Na3V2SbO6 (space group #12) by PBE+U → formation energy -2.1 eV per atom
TiTaRu2 (space group P4/mmm) by r²SCAN → formation energy -0.6 eV per atom
tungsten titanium vanadium carbide (WTi2V2C5) (space group #160) by PET-MAD-S 1.6 (machine-learned potential) → formation energy -0.6 eV per atom
CrTiCN (space group #8) by WC (remark: doubtful: it includes the strain energy of another functional's geometry) → formation energy -0.8 eV per atom